compound & symmetry & system & functional & remark & result \\
\hline
Si_2O≡Si• dangling bond with added OH, near the SiO2/Si(001) interface & - & located in Si, interface 1 at a distance of 1.3 Å & hybrid DFT (HSE06) & one site in one model; shallow levels aren't counted; a lower structure may be missing; its depth differs with its charge & charge state of lowest formation energy over the whole Si band gap 0.00 e \\
reaction 23 Mo2N(s) + Mo(C6H6)2(g) → 12 Mo2C(s) + 23 MoN(s) + 6 H2(g) & - & - & RPBE//rev-vdW-DF2 & this method missed its lab check, putting depositions too far uphill & ZPE-uncorrected reaction energy (electronic energies only) -5.27 eV; free energy change of the reaction at 200 °C, 1 bar of each gas -8.13 eV; free energy change of the reaction at 300 °C, 1 bar of each gas -8.43 eV; free energy change of the reaction at 400 °C, 1 bar of each gas -8.72 eV \\
β-gallium oxide & #12 & Mg_Ga–Zn_Ga, charge 0, spin 1, on the Ga site with 4 O at a mean 1.84 Å and the Ga site with 6 O at a mean 2.00 Å, about C1 symmetry, nucleus: O with 1 Ga at 1.89 Å, 1 Zn at 1.98 Å and 1 Mg at 2.07 Å, with the most spin & PBEsol on HSE06 geometries & the ground state is unsure & ¹⁷O A_iso -15.2 MHz; A_dip(¹⁷O) (A∥ = A_iso + 2A_dip) -44.3 MHz; oxygen-17 quadrupole coupling constant (QCC) -6.98 MHz; site spin magnetisation (Voronoi-cell integration) 0.583 electrons \\
orthorhombic Hf0.5Zr0.5O2(100) on amorphous SiO2 & - & O vacancy with added 2 F (charge +1; spin moment 1 μB; at the interface; nearest its centre are F at 1.0 Å, Hf at 1.5 Å and F at 1.6 Å) in a stack & PBEsol on HSE06 geometries & atoms' shifts narrowly missed their lab check; one small model of the interface; the alloy is an ordered stand-in & initial-state Hf 4f binding energy shift due to the defect, for a single atom 1.5 Å from the defect centre 0.16 eV; initial-state O 1s BE shift due to the defect for the atom with the lower of 2 distinct values 2.4 Å from its center 0.06 eV; defect-induced initial-state O 1s binding-energy shift for one atom 2.4 Å from the defect center (higher-valued of 2 site types at that distance) 0.19 eV; initial-state O 1s binding energy shift due to the defect, for a single atom 2.7 Å from the defect centre 0.38 eV; initial-state Si 2p binding energy shift due to the defect, for a single atom 2.8 Å from the defect centre 0.47 eV; initial-state O 1s binding energy shift due to the defect, for a single atom 2.8 Å from the defect centre 0.15 eV \\